formula	symmetry	method	theoretical electronic band gap [eV]
Ti$_{2}$GeO$_{6}$	No. 21	r2SCAN	4.2